The complex formed by an As vacancy defect and Sn replacing Ga in GaAs (charge +1, spin 1/2, about Cs symmetry, nucleus: As with 4 Ga at 2.44 to 2.50 Å, 2.5 Å from the atom with the most spin) was studied in PBEsol on HSE06 geometries (remark: this charge is never the stable one; the isotropic part lacks core polarization; in a test radical the isotropic part was over 25% off the all-electron value), where its ⁷⁵As isotropic hyperfine coupling constant a<sub>iso</sub> equals 110 MHz and its ⁷⁵As anisotropic hyperfine constant b (A∥ = a + 2b) equals 12.4 MHz.